{"formula": "ZrN", "sg": "Fm-3m", "case": "dissolved Ge, rich limits set by the pure elements or spontaneous vacancies, ignoring other compounds", "xc": "PBEsol on r2SCAN geometries", "remark": "the same calculation in r2SCAN missed its lab check", "equilibrium activation energy of diffusion by N vacancies, from its most stable site (Zr-rich) [eV]": 3.32, "equilibrium activation energy of diffusion by N vacancies, from its most stable site (N-rich) [eV]": 9.99}